Simulation summary

Q: What does a collision-limit estimate on r²SCAN-D4//PBE0-D3(BJ) give for the gas-phase reaction GeMe3(OEt) → GeMe3 + OEt (remark: not checked against measurements)?
A: The upper-limit estimate of log10(k$_∞$ / s⁻¹) at T = 200 °C is -20.6, the upper-limit estimate of log10(k$_∞$ / s⁻¹) at T = 300 °C is -13.5 and the upper-limit estimate of log10(k$_∞$ / s⁻¹) at T = 400 °C is -8.6.

Task: estimate the r²SCAN ΔSCF result for an O atom (of a hydroxyl; neighbours Ga at 1.86 Å (which has 4 O), In at 2.11 Å (5 O); H at 0.994 Å; 0.99 Å from the defect) at interstitial H (charge -1; as a hydroxyl; nearest metals Ga at 2.4 Å, In at 2.4 Å, Ga at 2.6 Å, Ga at 2.7 Å and Ga at 3.3 Å) in amorphous In-Ga-Zn-O (In:Ga:Zn = 1:4:1) (remark: a learned potential made the glass; metals trap two of the electrons, and in HSE06 such forms are almost never as stable as charge +1; includes a lasting rearrangement of the glass; without the cell's charged background, about 0.2 eV higher per unit of positive charge).
Answer: O 1s binding energy relative to the average for oxygen in the defect-free film 1.38 eV

Q: What does optB88-vdW//rev-vdW-DF2 give for the reaction MoCp2* → Mo(cyclo[CCHCHCHCH])(Cp)* + H* on Mo(321) (remark: this method puts whole depositions too far uphill)?
A: The ΔE$_r$ (each adsorbed species calculated separately) is -0.73 eV.

Q: What does DFT-LDA give for Sb-doped tetragonal (P42/nmc) Hf$_{0.5}$Zr$_{0.5}$O$_2$ with Sb on 6.25% of cation sites and compensating vacancies on 1.56% of O sites (stress-free, one quasi-random Hf15Zr15Sb2O63 cell) (remark: the same calculation in r2SCAN+rVV10 missed its lab check; the tetragonal cell is distorted, and is tetragonal only on average)?
A: The mean static relative permittivity at constant strain is 35.3, the ε$_{min}$^S (static, smallest principal value) is 23.7, the median principal value of the static relative permittivity tensor, constant strain is 38.5 and the greatest principal value of the static relative permittivity tensor at zero strain change is 43.9.

Task: estimate the transition-state theory on r²SCAN+rVV10 result for the reaction N-H* + RuCpEt(CO)2 → N-Ru(C5H5)(CO)2* + C2H6 (RuCpEt(CO)2 = dicarbonyl(cyclopentadienyl)(ethyl)ruthenium) on amorphous Si$_3$N$_4$ with surface densities of 4.3 NH$_2$ and 4.3 NH per nm² (1.16 nm² cell, gas at 10 Pa) (remark: this method missed its lab check on sticking probabilities; its edge-sharing tetrahedra may be unusually reactive; one patch of a glass that a learned potential made; the slab has a lower form; with estimated vibrations).
Answer: log10(ν / s⁻¹) of the reaction out of the adsorbed state at 250 °C 11.1 and log10 of the rate constant from the adsorbed state in s⁻¹ at 250 °C -9.8

Q: What does PBE0-D3(BJ)//ωB97X-D3(BJ) give for the gas-phase dissociative electron attachment e⁻ + SiMe2Cl2 → SiMeCl2⁻ + CH3 (remark: not checked against measurements)?
A: The thermochemical onset at 0 K is 1.78 eV.

Task: estimate the RPBE//r²SCAN+rVV10 result for the etch step *NbBr + *Br → NbBr2(g) (the Nb is an adatom, and takes Br from the terrace) on Nb(110) with a terrace Br coverage of 0.8 nm⁻² (1.23 nm² cell) (remark: not checked against measurements; the open-shell product is less sure).
Answer: reaction energy of the product desorption step 4.19 eV

Q: What does r2SCAN meta-GGA give for a Ga atom (bonded to 4 O; 3.03 Å from the defect) at interstitial H (charge -1; as H on metal; nearest metals Ga at 1.6 Å, Ga at 2.4 Å, Ga at 2.9 Å, Ga at 3.0 Å and Zn at 3.1 Å) in amorphous Ga-Zn oxide (Ga:Zn = 5:1) (remark: such values missed their lab check; a learned potential made the glass; usually not the lowest form at this charge)?
A: The ⁷¹Ga quadrupolar coupling constant C_Q is 17.1 MHz and the asymmetry parameter η of the electric field gradient tensor is 0.29.

Q: What does HSE06 on r²SCAN geometries give for an O atom (bonded to 2 Ga and 2 Zn; 3.08 Å from the defect) at an O vacancy (charge 0; the missing O was bonded to 1 In, 1 Ga and 1 Zn; nearest metals Ga at 1.7 Å, In at 1.8 Å, Zn at 2.5 Å, Zn at 3.3 Å and Zn at 3.5 Å) in amorphous In-Ga-Zn-O (In:Ga:Zn = 1:3:6) (remark: such values missed their lab check; a learned potential made the glass)?
A: The ¹⁷O quadrupolar coupling constant C_Q is -2.09 MHz.

Q: What does RPBE//rev-vdW-DF2 give for CH$_3$C(O)$_2$CHC(C)O adsorbed on the Ru(10$\bar{1}$1) surface (remark: the same calculation in rev-vdW-DF2 missed its lab check)?
A: The E$_{form}$ (ref. CH$_4$(g), H$_2$O(g), H$_2$(g)) is 7.29 eV.

Task: estimate the ωB97X-D3(BJ) result for gaseous W(tBu)F5⁺ (doublet, in loosely held pieces, cation of: (tert-butyl)pentafluorotungsten).
Answer: Hirshfeld partial charge on tungsten 0.98 e, least positive Hirshfeld partial charge among the fluorine atoms -0.21 e, most positive F net atomic charge by Hirshfeld partitioning -0.13 e, Hirshfeld spin population ρ$_{spin}$(W) 0.78, lowest spin population on an individual fluorine atom from Hirshfeld analysis 0.01 and maximum Hirshfeld spin population on a single F atom 0.06

Q: What does HSE06 on r²SCAN geometries give for an H atom (of a hydroxyl; nearest O at 0.988 and 1.79 Å; its O has Ga at 1.88 Å (which has 4 O), In at 2.18 Å (5 O)) at interstitial H (charge +1; as a hydroxyl; nearest metals Ga at 2.3 Å, In at 2.8 Å, In at 2.9 Å, In at 3.2 Å and In at 3.3 Å) in amorphous InGaZnO4 of low density (5.53 g/cm³) (remark: such values missed their lab check, which had only other elements; a learned potential made the glass)?
A: The ²H quadrupole coupling C_Q (eQV_zz/h) is 0.228 MHz and the asymmetry parameter η of the electric field gradient tensor is 0.10.

Q: What does r²SCAN+rVV10 give for Si$_2$H$_6$ adsorbed on hydroxylated rutile SnO$_2$(110), with 4.7 terminal OH and 4.7 bridging OH per nm² (coverage 0.78 per nm², reacted: split into 2 × SiH3 (on O), 1 Si-Si bond opened) (remark: not checked against measurements; electrons probably enter the slab's conduction band, so it's sensitive to the cell and method; depends on the slab's thickness; other products may be lower)?
A: The ΔE$_{ads}$, reactive, from the gas phase (exothermic < 0) is -1.15 eV.

Q: What does r²SCAN+rVV10 give for the ligand transfer F* + BCl3 → Cl* + BFCl2, which hands Cl to a top Zr atom (originally bonded to 5 F and 3 O; already with 2 Cl in place of as many F) on m-ZrO$_2$($\bar{1}$11) fluorinated to 18.0 F per nm² (1.33 nm² cell) (remark: the starting surface has a lower form; the surface is metastable, as it has a lower form)?
A: The r(Cl-Zr) at the TS, bond formed is 2.66 Å, the r(B-F) at the TS, bond formed is 1.48 Å, the r(B-Cl) at the TS, bond broken is 1.99 Å and the lower limit of the imaginary vibrational frequency at the transition state is 53 cm-1.

Task: estimate the r²SCAN ΔSCF result for an In atom (with a share of the trapped electrons; neighbours O at 2.13, 2.14, 2.18 and 2.22 Å; nearest metal In at 3.24 Å; 1.91 Å from the defect) at an O vacancy (charge 0; the missing O was bonded to 3 In; nearest metals In at 1.9 Å, In at 1.9 Å, In at 2.0 Å, Ga at 3.5 Å and In at 3.8 Å) in amorphous In-Ga-Zn-O (In:Ga:Zn = 3:1:1) (remark: not checked against measurements; a learned potential made the glass).
Answer: In 3d binding energy relative to the average for indium in the defect-free film 0.06 eV

Task: estimate the r2SCAN meta-GGA result for a Ga vacancy close to the interface between an amorphous HfO$_2$ layer and the amorphous InGa$_3$Zn$_2$O$_8$ beneath it (3.0 Å into the amorphous InGa3Zn2O8 from interface 1) (remark: one site in one model; the glass itself may hold the carrier; the defect moves or rebonds away from this site; includes a wider rearrangement of the stack; the same calculation in HSE06 missed its lab check).
Answer: E$_t$ − E$_v$ (+2/0), a-InGa$_3$Zn$_2$O$_8$ 0.06 eV